DFT results

Task: estimate the RPA@PBEsol//r²SCAN+rVV10 result for the reaction OH(surface) + HCl(g) → Cl(surface) + H2O(g) on half-OH, half-H terminated Ge(100)-(2×1) surface (one of each per dimer, every OH on the same side of the row) with Cl in place of 0.8 OH per nm² (1.28 nm^2 surface supercell) (remark: r2SCAN+rVV10 missed its lab check on metals).
Answer: mean energy of reaction for building up this coverage from zero -0.60 eV

Task: estimate the HSE06//r²SCAN+rVV10 result for the reaction OH(surface) + 1/2 Br2(g) → Br(surface) + 1/2 O2(g) + 1/2 H2(g) on AlN(10-10), with one OH on each top Al and one H on each top N, after replacing 4.3 OH per nm² by Br (0.93 nm² cell) (remark: not checked against measurements; the starting surface has a lower form).
Answer: mean energy of reaction for building up this coverage from zero 2.09 eV

Task: estimate the RPBE//r²SCAN+rVV10 result for the reaction 1/2 Cl2(g) → Cl(surface) on Cl/Au(111) with 20.6 Cl atoms nm⁻² adsorbed on the originally clean surface (0.87 nm^2 surface supercell) (remark: r2SCAN+rVV10 missed its lab check; a lower structure may exist; a rebuilt layer, which a real surface needn't reach).
Answer: mean energy of reaction for building up this coverage from zero -0.26 eV and mean energy of reaction for raising the coverage from 13.7 per nm² to this value -0.08 eV

Q: What does r²SCAN+rVV10 give for the reaction 1/2 O2(g) → O(surface) on 4H-SiC(000$\bar{1}$) with one H on each top C atom, after adsorbing 1.0 O per nm² (0.98 nm^2 surface supercell) (remark: this method missed its lab check on metals; a rebuilt layer, which a real surface needn't reach; on the hexagonally stacked one of this polytype's two terraces)?
A: The mean energy of reaction for building up this coverage from zero is -1.81 eV.

Q: What does r²SCAN+rVV10 give for the reaction 1/2 Cl2(g) → Cl(surface) on Cl/Ru(10$\bar{1}$0) with 4.4 Cl atoms nm⁻² adsorbed on the originally clean surface (0.92 nm^2 surface supercell) (remark: this method missed its lab check; its electronic state is in doubt; r2SCAN+rVV10's magnetism here may be an artefact)?
A: The mean energy of reaction for building up this coverage from zero is -2.85 eV and the mean energy of reaction for raising the coverage from 2.2 per nm² to this value is -2.88 eV.

Q: What does rev-vdW-DF2//r²SCAN+rVV10 give for the reaction O(surface) + 2 HCl(g) → 2 Cl(surface) + H2O(g) on Al$_{2}$O$_{3}$ (amorphous, initially bare) after 2-for-1 substitution of Cl for O at 7.2 O sites per square nanometer (1.11 nm^2 surface supercell) (remark: not checked against measurements; a rebuilt layer, which a real surface needn't reach; one patch of a glass that a learned potential made)?
A: The mean energy of reaction for raising the coverage from 5.4 per nm² to this value is 0.09 eV.

Task: estimate the r²SCAN+rVV10 result for the reaction I(g) → I(surface) on reconstructed C54 TiSi$_{2}$(001) slab with 0.6 I per nm² adsorbed (1.57 nm^2 surface supercell) (remark: not checked against measurements).
Answer: mean energy of reaction for building up this coverage from zero -3.14 eV

Q: What does rev-vdW-DF2//r²SCAN+rVV10 give for the reaction HCl(g) → HCl(surface, split or whole) on Si$_{0.5}$Ge$_{0.5}$(100)-(2×1) with one H per dimer atom, at an adsorbed HCl amount of 3.3 nm⁻² (1.23 nm^2 surface supercell) (remark: r2SCAN+rVV10 missed its lab check on metals; a rebuilt layer, which a real surface needn't reach; one random arrangement of the alloy)?
A: The mean energy of reaction for building up this coverage from zero is -0.82 eV and the mean energy of reaction for raising the coverage from 2.4 per nm² to this value is -0.61 eV.